FeCoNi4 [Pmm2], (110) slab, 6.0 Å film by PET-OMat-S (machine-learned potential) => surface energy 2.07 J/m²
La3Rh2In3 [P-62m], (10-10) slab, 13.2 Å film by r²SCAN => surface energy 0.98 J/m²
Pb4S2SeTe [R-3m], (10-10) slab, 5.0 Å film by PBEsol => surface energy 0.35 J/m²
RhPtCu4 [P4/mmm], (101) slab, 10.5 Å film by AM05 (remark: doubtful: it includes the strain energy of another functional's geometry) => surface energy 2.32 J/m²
SrIn5 [P6/mmm], (11-20) slab, 10.3 Å film by r²SCAN+SOC => surface energy 0.53 J/m²
LaY2In [I-4m2], (100) slab, 7.1 Å film by PBEsol => surface energy 1.02 J/m²
LaO3 [Cmcm], (001) slab, 4.2 Å film by r²SCAN => surface energy 0.57 J/m²
YScAuAg [F-43m], (110) slab, 9.8 Å film by HSE06 (remark: doubtful: it includes the strain energy of another functional's geometry) => surface energy 1.07 J/m²
PtAu4Cu5 [P4/mmm], (110) slab, 7.9 Å film by LDA (remark: doubtful: it includes the strain energy of another functional's geometry) => surface energy 2.08 J/m²
ThRhSb [F-43m], (110) slab, 7.0 Å film by PBEsol => surface energy 1.28 J/m²
HgZn4S4Se [Imm2], (100) surface, 7.8 Å film by PBEsol+D3(BJ) (remark: doubtful: it includes the strain energy of another functional's geometry) => surface energy 0.77 J/m²
Fe2CoPdNi2 [C2/m], (100) slab, 15.1 Å film by MACE-MPA-0 (machine-learned potential) => surface energy 2.00 J/m²
KNaGe2As2 [P3m1], (11-20) slab, 5.7 Å film by r²SCAN => surface energy 0.37 J/m²
Fe2PdNi2 [P4/mbm], (100) slab, 13.5 Å film by PBEsol => surface energy 2.22 J/m²
Bi2InO4F [C2/m], (010) slab, 5.1 Å film by PBEsol => surface energy 1.14 J/m²
NiSnSb [Pmn21], (010) slab, 10.9 Å film by mBEEF (remark: doubtful: it includes the strain energy of another functional's geometry) => surface energy 1.24 J/m²